LaPd7Zn5 (#44)
functional: DFT-r2SCAN
permittivity at 633 nm (ε1): -3.4
permittivity at 633 nm (ε2): 18

Sr10As4O3 (#139)
functional: r²SCAN+rVV10
permittivity at 633 nm (ε1): 3.6
permittivity at 633 nm (ε2): 0.32

La2Pd4InAl3 (#115)
functional: DFT-r2SCAN
permittivity at 633 nm (ε1): -9.9
permittivity at 633 nm (ε2): 11

NiRhB (#12)
functional: DFT-r2SCAN
permittivity at 633 nm (ε1): -2.6
permittivity at 633 nm (ε2): 17

NbTe2 (#160)
functional: r²SCAN+rVV10
permittivity at 633 nm (ε1): 14
permittivity at 633 nm (ε2): 7.5

Ni3AuGa2 (#123)
functional: DFT-r2SCAN
permittivity at 633 nm (ε1): -6.9
permittivity at 633 nm (ε2): 13

skutterudite RhAs3
functional: DFT-r2SCAN
permittivity at 633 nm (ε1): 28
permittivity at 633 nm (ε2): 12

MgRh4ZnAl2 (#123)
functional: DFT-r2SCAN
permittivity at 633 nm (ε1): -1.9
permittivity at 633 nm (ε2): 16

Zr2RhAu (#38)
functional: DFT-r2SCAN
permittivity at 633 nm (ε1): -0.15
permittivity at 633 nm (ε2): 19

BaV2As2 (#139)
functional: DFT-r2SCAN
permittivity at 633 nm (ε1): 4.5
permittivity at 633 nm (ε2): 6.6

BaCu2Bi2 (#129)
functional: r²SCAN+rVV10
permittivity at 633 nm (ε1): 9.8
permittivity at 633 nm (ε2): 15

MgCrSe2 (#123)
functional: DFT-r2SCAN
permittivity at 633 nm (ε1): 2.8
permittivity at 633 nm (ε2): 0.62

FePd2 (I4/mmm)
functional: DFT-r2SCAN
permittivity at 633 nm (ε1): -11
permittivity at 633 nm (ε2): 23

Ca2PtSi2 (C2/m)
functional: DFT-r2SCAN
permittivity at 633 nm (ε1): -0.65
permittivity at 633 nm (ε2): 14

YHgPb2 (#123)
functional: DFT-r2SCAN
permittivity at 633 nm (ε1): -14
permittivity at 633 nm (ε2): 20

Ti4PtN2 (Cmcm)
functional: DFT-r2SCAN
permittivity at 633 nm (ε1): -2.2
permittivity at 633 nm (ε2): 20

Y3C2 (R-3c)
functional: DFT-r2SCAN
permittivity at 633 nm (ε1): 6.0
permittivity at 633 nm (ε2): 11

AuSn (#225)
functional: DFT-r2SCAN
permittivity at 633 nm (ε1): -26
permittivity at 633 nm (ε2): 28

HoB6 (#221)
functional: DFT-r2SCAN
permittivity at 633 nm (ε1): 0.08
permittivity at 633 nm (ε2): 0.94

Zr2Ti3Ir (R-3m)
functional: DFT-r2SCAN
permittivity at 633 nm (ε1): 1.9
permittivity at 633 nm (ε2): 28

BaIr5Si3 (#63)
functional: DFT-r2SCAN
permittivity at 633 nm (ε1): 2.0
permittivity at 633 nm (ε2): 17

Ba2Pd3In6 (#189)
functional: DFT-r2SCAN
permittivity at 633 nm (ε1): -9.9
permittivity at 633 nm (ε2): 16

Sc3Mg2Zr (P4/mmm)
functional: DFT-r2SCAN
permittivity at 633 nm (ε1): -5.8
permittivity at 633 nm (ε2): 16

SrPdSn2 (#63)
functional: DFT-r2SCAN
permittivity at 633 nm (ε1): -1.9
permittivity at 633 nm (ε2): 12

Y2Zn15Ga2 (#166)
functional: DFT-r2SCAN
permittivity at 633 nm (ε1): 2.3
permittivity at 633 nm (ε2): 36

TaNiRhIr (#47)
functional: DFT-r2SCAN
permittivity at 633 nm (ε1): 20
permittivity at 633 nm (ε2): 36

Sr2Pd3Au4 (Fmmm)
functional: DFT-r2SCAN
permittivity at 633 nm (ε1): -2.2
permittivity at 633 nm (ε2): 19

GaZr4N3 (#194)
functional: DFT-r2SCAN
permittivity at 633 nm (ε1): -6.5
permittivity at 633 nm (ε2): 26

Fe9ZnGe2 (#139)
functional: DFT-r2SCAN
permittivity at 633 nm (ε1): -3.5
permittivity at 633 nm (ε2): 19

ScNiSi2 (#71)
functional: DFT-r2SCAN
permittivity at 633 nm (ε1): 6.8
permittivity at 633 nm (ε2): 19

AgAu4 (#71)
functional: DFT-r2SCAN
permittivity at 633 nm (ε1): -12
permittivity at 633 nm (ε2): 1.8

Ca2MgNi4P3 (P-4m2)
functional: DFT-r2SCAN
permittivity at 633 nm (ε1): -2.3
permittivity at 633 nm (ε2): 13